Simulation summary

Au₃PdS₈ in No. 10 | DFT (r2SCAN) | hyperbolic bandwidth 0.00 eV | CIELAB chroma C*ab 13 | L* 57 | colour coordinate a* 11 | CIE 1976 colour parameter b* 6 | smallest principal value of ħω_p 2.00 eV